Computed values

CoSi2, close-packed step with a triangular microfacet (type B) between (111) terraces, structure: fluorite (C1), reconstruction: none, terrace termination: full Si-Co-Si layer, step height: one layer, vicinal surface: (553), terrace width: 14.1 Å, edge termination: third lowest in PBEsol energy at mid-range μ, least coordinated atom: Co (CN 4), Si deficiency relative to bulk and terraces: 1 per period, reported site: Co (CN 4, cutoff 2.76 Å)
functional: DFT-PBEsol
outward displacement from the bulk position normal to the vicinal surface: -0.08 Å
mean bond strain with respect to the bulk crystal: -3.3 %
mean energy of the filled d states (EF set to zero): -1.69 eV

rutile GeO2 [#136], Mn_Ge defect, most stable geometry for each charge state
functional: DFT-HSE06
remark: not checked against measurements
relaxation volume at charge -1, Fermi level at the top of the valence band: 5.8 Å³
relaxation volume of the defect with charge -1, electron chemical potential at the CBM: -2.6 Å³

gas-phase ion-pair formation e⁻ + SiH2(py) → SiH2⁻ + pyridine⁺ + e⁻, py: pyridine
functional: r²SCAN-D4//ωB97X-D3(BJ)
remark: not checked against measurements
thermochemical reaction threshold ΔE(0 K): 8.98 eV

the gas-phase dissociation As(vinyl)2⁻ → As(vinyl) + C2H3⁻
functional: ωB97M-V//ωB97X-D3(BJ)
remark: not checked against measurements
dissociation energy D_0: 3.64 eV

H-covered Si(001)-2×1, strained by +1.5% in its plane, reaction PH3(g) + H* → PH2* + H2(g) (exchange with a surface group; the two bonds swap partners) at a surface Si atom, 2.44 nm² cell
functional: RPBE//r²SCAN+rVV10
remark: not checked against measurements
Ea from the adsorbed state: 2.08 eV
transition state energy with respect to the isolated reactants: 2.29 eV
energy barrier of the reverse surface reaction, from adsorbed products: 2.34 eV
overall reaction barrier, maximum energy rise from any state to a subsequent state, including product desorption: 2.29 eV

gas-phase dissociative electron attachment e⁻ + SeCl(OiPr) → SeCl + OiPr⁻
functional: PBE0-D3(BJ)//ωB97X-D3(BJ)
remark: not checked against measurements
thermochemical reaction threshold ΔE(0 K): 0.67 eV

NTi [#225], sheared along [001] on (110), cell otherwise free to relax
functional: DFT-r2SCAN
remark: past the first instability in r2SCAN
d(Ti–N) of the most stretched bond at shear strain γ = 31.5%: 2.184 Å
d(Ti–N) of the most stretched bond at shear strain γ = 35%: 2.209 Å
d(Ti–N) of the most stretched bond at shear strain γ = 38.5%: 2.248 Å
d(Ti–N) of the most stretched bond at shear strain γ = 42%: 2.310 Å
d(Ti–N) of the most stretched bond at shear strain γ = 45.5%: 2.363 Å

gas-phase reaction AlCl2(NH2) → AlCl2 + NH2
functional: ωB97M-V//PBE0-D3(BJ)
remark: not checked against measurements
bond-breaking enthalpy at 298 K: 454.7 kJ/mol
Gibbs free energy change of the reaction at 298 K and 1 bar: 406 kJ/mol
Gibbs free energy change of the reaction at 500 K and 1 bar: 374 kJ/mol
Gibbs free energy change of the reaction at 700 K and 1 bar: 342 kJ/mol